Computed values

PBEsol ΔSCF on r²SCAN+rVV10 geometries predicts that an N atom (in C5H15N2Si; bonded to 2 C and Si; accepting an H bond from O) of the adsorbed product of the step O-H* + SiMe2(NMe2)2 → O-SiMe(NMe2)2* + CH4 on amorphous SiO<sub>2</sub> with a surface OH density of 4.1 nm⁻² (surface coverage 0.69 nm⁻²) (remark: its lab check passed, but had no case like this; one small patch, and a learned potential made the glass; the surface is metastable, as it has a lower form; the product may have lower forms) has a core-level N 1s binding energy (from the vacuum level of the adsorbate-free surface, calibrated to one measured line) of 404.55 eV.
r²SCAN ΔSCF on r²SCAN+rVV10 geometries gives an N atom (in C6H18HfN3; bonded to 2 C and Hf; accepting an H bond from O; one of 3 alike) of the adsorbed product of the step O-H* + Hf(NMe2)4 → O-Hf(NMe2)3* + HNMe2 on OH/H-terminated GaAs(110) (one OH on each top-layer Ga, one H on each top-layer As) (surface coverage 0.74 nm⁻²) (remark: its lab check passed, but had no case like this; the surface is metastable, as it has a lower form; the product may have lower forms) a core-level N 1s binding energy (from the vacuum level of the adsorbate-free surface, calibrated to one measured line) of 402.38 eV.
r²SCAN ΔSCF on r²SCAN+rVV10 geometries gives θ-TaN(0001), with a full layer of NH in the places of the next N (remark: its lab check passed, but had no case like this; an idealized termination) a core-level N 1s binding energy (interior line, in the bulk, from the Fermi level, calibrated to one measured line) of 397.90 eV.
PBEsol ΔSCF on r²SCAN+rVV10 geometries gives an N atom (bonded to 2 C and Si, and to Ti of the surface) of intact adsorbed trimethyl(pyrrolidino)silane on bare TiN(100) (coverage 0.86 per nm²) (remark: its lab check passed, but had no case like this; the hole is probably overscreened in this small cell) a core-level N 1s binding energy (from the Fermi level, calibrated to one measured line) of 400.25 eV and a core-level N 1s binding-energy shift (relative to the substrate's own line) of 2.81 eV.
r²SCAN ΔSCF on r²SCAN+rVV10 geometries gives an N atom (bonded to 2 C and Si, and to Al of the surface) of intact adsorbed SiMe3(NMe2) on amorphous Al<sub>2</sub>O<sub>3</sub> with a surface OH density of 7.2 nm⁻² (surface coverage 0.90 nm⁻²) (remark: its lab check passed, but had no case like this; one small patch, and a learned potential made the glass; the surface is metastable, as it has a lower form) a core-level N 1s binding energy (from the vacuum level of the adsorbate-free surface, calibrated to one measured line) of 404.90 eV.
r²SCAN ΔSCF on r²SCAN+rVV10 geometries gives an N atom (in C4H12N2Sn; bonded to 2 C and Sn) of reacted Sn(NMe2)4 (split into C4H12N2Sn (on Mo) and 2 × C2H6N (on Mo)) on bare Mo(110) (coverage 0.89 per nm²) (remark: its lab check passed, but had no case like this; other products may be lower; the hole is probably overscreened in this small cell; a charge-transfer final state, so the main line may lie higher) a core-level N 1s binding energy (from the Fermi level, calibrated to one measured line) of 397.93 eV.
RPBE ΔSCF on r²SCAN+rVV10 geometries gives an N atom (bonded to 2 C and Si; one of 3 alike) of intact adsorbed SiH(NMe2)3 on clean Cu(111) surface (surface coverage 1.14 nm⁻²) (remark: its lab check passed, but had no case like this; the hole is probably overscreened in this small cell) a core-level N 1s binding energy (from the Fermi level, calibrated to one measured line) of 398.92 eV.
PBEsol ΔSCF on r²SCAN+rVV10 geometries gives an N atom (in C9H24HfN3; bonded to 2 C and Hf) of the adsorbed product of the step Hf(NEtMe)4 → Hf(NEtMe)3* + NEtMe* on clean Ge(100)-p(2×2) with buckled dimers (surface coverage 0.78 nm⁻²) (remark: its lab check passed, but had no case like this; the product may have lower forms) a core-level N 1s binding energy (from the vacuum level of the adsorbate-free surface, calibrated to one measured line) of 403.18 eV.